Simulation summary

tetragonal P4mm KNbO$_{3}$(001) ferroelectric capacitor with Pd(001) electrodes under short-circuit boundary conditions, 17 cation planes thick, ending in KO, fcc Pd strained to fit the film, abrupt single-domain model
functional: r2SCAN+rVV10
remark: the same calculation in HSE06 missed its lab check
electron Schottky barrier height with polarization pointing away from the interface: 1.55 eV
electron SBH at the interface on the head side of the polarization vector: 0.77 eV
depth of the valence-band maximum below the electrode Fermi level (P away from the interface): 0.42 eV
Schottky barrier for holes Φ$_{Bp}$ (P toward the contact): 1.21 eV

tetragonal P4mm PbTiO$_{3}$(001) ferroelectric capacitor with Pt(001) electrodes under short-circuit boundary conditions, 16 cation planes thick, ending in TiO2 below and PbO above, fcc Pt strained to fit the film, abrupt single-domain model, polarized away from the top interface
functional: TASK on r2SCAN+rVV10 geometries
remark: the same calculation in HSE06 missed its lab check; a band edge is near the Fermi level in r2SCAN+rVV10, so carriers may spill into the film
electron Schottky barrier height with polarization pointing away from the interface: 1.45 eV
electron SBH at the interface on the head side of the polarization vector: 0.22 eV
depth of the valence-band maximum below the electrode Fermi level (P away from the interface): 1.05 eV
Schottky barrier for holes Φ$_{Bp}$ (P toward the contact): 2.28 eV